Compound	Space group	Case	Theory	Remark	net magnetic moment μ [Bohr magnetons per atom]
Cs<sub>4</sub>RuO<sub>4</sub> (001) surface	I4/m, tetragonal	8.8 Å film	BEEF-vdW	not the ground state	0.22
ZrCo<sub>2</sub>Ni<sub>4</sub> (101) surface	I4/mmm, tetragonal	7.3 Å film	AM05	-	0.61
Ru<sub>2</sub>RhCo<sub>3</sub> (11-20) surface	P3m1, trigonal	5.2 Å film	DFT-r2SCAN	-	1.21
MnAu<sub>2</sub>Sn<sub>6</sub> (001) surface	Immm, orthorhombic	7.1 Å film	DFT-PBEsol	-	0.27
Fe<sub>8</sub>Si (101) surface	I4/mmm, tetragonal	6.2 Å film	HISS	-	2.62
Co<sub>3</sub>NiSiGe (100) surface	Pmn2<sub>1</sub>, orthorhombic	3.7 Å film	DFT-HSE06	-	0.86
MnRh5Cu2	I4/mmm	(100) surface, 5.6 Å film	DFT-PBEsol	-	0.34
Ir<sub>2</sub>CoZn (100) surface	I-4m2, tetragonal	7.4 Å film	DFT-PBEsol	doubtful	0.07
LaNiO3	R-3c	(11-20) surface, 5.4 Å film	DFT-HSE06	-	0.20
ZrMnPt<sub>2</sub> (100) surface	I4/mmm, tetragonal	12.0 Å film	DFT-HSE06	-	1.08
BaSr<sub>2</sub>Fe<sub>2</sub>O<sub>6</sub> (101) surface	I4/mmm, tetragonal	11.3 Å film	DFT (LDA)	not the ground state	0.79
FeTa<sub>2</sub>S<sub>6</sub>	C2/m, monoclinic	2D form, 2 layers	SCAN+rVV10	-	0.25
La<sub>3</sub>Cu<sub>2</sub>Sn<sub>2</sub> (100) surface	Immm, orthorhombic	6.6 Å film	DFT-r2SCAN	-	0.28
Ti<sub>3</sub>IrCo<sub>2</sub> (10-10) surface	P-3m1, trigonal	7.3 Å film	vdW-DF-cx	-	0.00
LiNd<sub>2</sub>O<sub>3</sub>H (010) surface	Immm, orthorhombic	7.3 Å film	DFT-r2SCAN	-	0.86
PdNi<sub>3</sub> (010) surface	C2/m, monoclinic	6.4 Å film	DFT (LDA)	-	0.60
Y3MnAl3Ge2	P-62m	-	DFT (LDA)	-	0.16
Sc<sub>4</sub>Ru<sub>3</sub>Co (100) surface	I4/mmm, tetragonal	6.7 Å film	r²SCAN+rVV10	-	0.28
Cs<sub>2</sub>LiFeCl<sub>6</sub> (110) surface	Fm-3m, cubic	7.1 Å film	HSE12s	not the ground state	0.50
AgMnSe<sub>2</sub> (10-10) surface	P-3m1, trigonal	9.8 Å film	DFT-r2SCAN	-	1.00
SrCaRuCuO6	R3	-	DFT-r2SCAN	-	0.41
TiMn<sub>2</sub>O<sub>6</sub> (10-10) surface	P-31m, trigonal	4.1 Å film	r²SCAN+rVV10	not the ground state	0.67
CoCu<sub>3</sub>Al<sub>5</sub> (100) surface	I-4m2, tetragonal	8.0 Å film	DFT-PBEsol	-	0.00
Ti<sub>3</sub>V<sub>2</sub>C<sub>5</sub>	-	film, in (010) orientation,, about 8 Å thick, with Cr for the outermost Ti	MVS	-	0.23